ωB97X-D3(BJ) run on gaseous TaCl4(hfac)⁺, doublet, cation of: tetrachloro(hexafluoroacetylacetonato)tantalum finished: max. Hirshfeld spin on any one Cl atom = 0.02, hfac Hirshfeld spin = 0.97